{"compound": "SiPtGe", "space_group": "Pnma", "system": "on the lattice of SiCoGe", "method": "PBEsol", "average DOS within approximately ±0.4 eV of the Fermi level [states/eV per atom]": 0.226}
{"compound": "Pt₂Ni₃TiAl₆", "space_group": "Amm2, No. 38", "method": "PBEsol", "remark": "doubtful: the average over energy may be far from the value at the Fermi level itself, and can even change the other way", "average DOS within approximately ±0.4 eV of the Fermi level [states/eV per atom]": 0.477}
{"compound": "ordered Hg₀.₇₅Zn₀.₂₅Te", "space_group": "Pc, No. 7", "method": "HSEsol", "theoretical energy gap [eV]": 0.27}
{"compound": "AlMoN2", "space_group": "Pmma", "method": "MACE-MPA-0 (machine-learned potential)", "Voigt–Reuss–Hill shear modulus [GPa]": 144.7, "isotropic Young's modulus in the Voigt–Reuss–Hill (VRH) scheme [GPa]": 375.9, "Poisson's ratio (Voigt–Reuss–Hill average)": 0.299, "longitudinal acoustic velocity (polycrystalline average) [km/s]": 8.787, "shear sound speed (polycrystalline) [km/s]": 4.704, "Debye temperature derived from elastic moduli [K]": 736.3}
{"compound": "CoNi₂Cu₂", "space_group": "Imm2, No. 44", "system": "constrained to the RuNi₂Cu₂ lattice", "method": "r2SCAN", "average nearest-neighbor distance ⟨d_NN⟩ [Å]": 2.507, "mean bond length between the Co site and its 12 nearest neighbours [Å]": 2.536}
{"compound": "CrIr₃", "space_group": "Pm3̄m, No. 221", "method": "BEEF-vdW", "volume [Å^3/atom]": 14.0}
{"compound": "OsRuFe₂P₄", "space_group": "Pm, No. 6", "method": "HSEsol", "average DOS within approximately ±0.2 eV of the Fermi level [states/eV per atom]": 0.133, "near-E_F spin polarization [%]": -28.40, "largest local spin magnetic moment μ_spin [μ_B]": 1.061}
{"compound": "Hf4RhCu", "space_group": "Cmmm", "method": "PBEsol", "volume [Å^3/atom]": 18.1}